Computed values

Au3Cu (C2/m), Pt substituting for Au (site 2 of 3), 1 in 24 | r2SCAN | density of electronic states g(E) within roughly 0.4 eV on either side of the Fermi level 0.281 states/eV per atom
Mg4LaCePtCu (#38) | LDA | density of electronic states g(E) within roughly 0.4 eV on either side of the Fermi level 1.607 states/eV per atom | degree of spin polarisation around EF 35.60 % | highest spin moment of any atom 0.566 μ_B | Mg4La2PtCu–Mg4Ce2PtCu mixing energy (Amm2 endmembers as reference) -3.715 meV atom⁻¹
Ta2MoSi2C5 (#156) | rev-vdW-DF2 | density of electronic states g(E) within roughly 0.4 eV on either side of the Fermi level 0.426 states/eV per atom
Hf3Pd4Ge2Si2 (#12), Vac_Pd (q = 0) center, periodic cell with 33 atoms | OFR2 | density of electronic states g(E) within roughly 0.4 eV on either side of the Fermi level 0.342 states/eV per atom
Nb4Ru5Co (C2/m) | PBEsol | density of electronic states g(E) within roughly 0.4 eV on either side of the Fermi level 0.683 states/eV per atom
Zr6CrN7 (R-3m) | PBEsol (remark: doubtful: it relaxed to a cell whose proportions differ from the given one's by over 8%) | density of electronic states g(E) within roughly 0.4 eV on either side of the Fermi level 0.315 states/eV per atom | degree of spin polarisation around EF -8.69 % | highest spin moment of any atom 1.867 μ_B
CrB-type MnB | LDA | density of electronic states g(E) within roughly 0.4 eV on either side of the Fermi level 0.783 states/eV per atom | degree of spin polarisation around EF 29.22 % | highest spin moment of any atom 1.641 μ_B
B2 TiCo (Pm-3m), Si substituting for Co, 1 in 16 | r2SCAN+rVV10 | density of electronic states g(E) within roughly 0.4 eV on either side of the Fermi level 0.675 states/eV per atom | degree of spin polarisation around EF 64.49 % | total spin moment ms of the cell 15.07 μ_B | highest spin moment of any atom 1.487 μ_B
Y3AlN (#221), Si_Al center, 1 of 8 replaced | r2SCAN+SOC | density of electronic states g(E) within roughly 0.4 eV on either side of the Fermi level 0.408 states/eV per atom
Pt9Zn2Sn (#123), Ag_Pt center (site 2 of 4), 1 of 18 replaced | HSE06 | density of electronic states g(E) within roughly 0.4 eV on either side of the Fermi level 0.509 states/eV per atom
TaMo4CN4 (P3m1), neutral N vacancy (site 3 of 4), 40-atom cell | r2SCAN+D3(BJ) | density of electronic states g(E) within roughly 0.4 eV on either side of the Fermi level 0.355 states/eV per atom
Pd5AgSi (P4/mmm), Cd substituting for Ag, 1 in 4 | rev-vdW-DF2 | density of electronic states g(E) within roughly 0.4 eV on either side of the Fermi level 0.537 states/eV per atom
ZrTi3C2S2 (P3m1), neutral C-on-S antisite (next to 6 Ti), 32-atom cell | SCAN+rVV10 | density of electronic states g(E) within roughly 0.4 eV on either side of the Fermi level 0.306 states/eV per atom
NbMoS2Se2 (#6), P_Se center (site 4 of 4), 1 of 8 replaced | HSE06+D3(BJ) | density of electronic states g(E) within roughly 0.4 eV on either side of the Fermi level 0.255 states/eV per atom
Ca2Mg3La (#123), Sr_La center, 1 of 4 replaced | OFR2 | density of electronic states g(E) within roughly 0.4 eV on either side of the Fermi level 0.920 states/eV per atom
TiW2 (#227), Hf_Ti center, 1 of 8 replaced | PBEsol | density of electronic states g(E) within roughly 0.4 eV on either side of the Fermi level 0.516 states/eV per atom